Calculated properties

## rhombohedral Fe2 Se3 in R-3c
DFT (PBEsol) results
lowest optical phonon at the zone centre (negative if imaginary): 123.7 cm⁻¹

## TiTaSi2 in P2/m
PET-OMat-S (machine-learned potential) results
lowest optical phonon at the zone centre (negative if imaginary): -92.23 cm⁻¹

## triclinic Cu1 O6 V2 in P-1, uniaxially strained by -0.5% along [001]
r2SCAN meta-GGA results
lowest optical phonon at the zone centre (negative if imaginary): 104.0 cm⁻¹

## rhombohedral Al4 B1 P5 in R3m, fixed Al4BAs5 cell
DFT (PBEsol) results
lowest optical phonon at the zone centre (negative if imaginary): 77.24 cm⁻¹